copper dialuminide (I4/mcm, no. 140), randomly distributed substitutional Re on Cu sites, 11.9 per 100 lattice sites, or 36% of the Cu sites / DFT (PBEsol) (remark: not fully relaxed) / density: 5.82 g/cm³ / volume change from the perfect crystal with as many sites (uncertain by 0.5 points or more): 5.9 %